First-principles data

* gas-phase reaction Zr(NMe2)3(NSi2H6) → Zr(NMe2)3 + NSi2H6, NSi2H6: disilylamido: a collision-limit estimate on PBE0-D3(BJ) (remark: not checked against measurements) upper limit of log10 k∞ (k∞ in s⁻¹) at 200 °C -30.4, upper limit of log10 k∞ (k∞ in s⁻¹) at 300 °C -21.7, upper limit of log10 k∞ (k∞ in s⁻¹) at 400 °C -15.6
* gas-phase reaction CrO2Cl2 → CrOCl2 + O: a collision-limit estimate on ωB97M-V//PBE0-D3(BJ) (remark: not checked against measurements; unsure, as CCSD(T) disagrees) upper limit of log10 k∞ (k∞ in s⁻¹) at 200 °C -17.6, upper limit of log10 k∞ (k∞ in s⁻¹) at 300 °C -11.3, upper limit of log10 k∞ (k∞ in s⁻¹) at 400 °C -6.9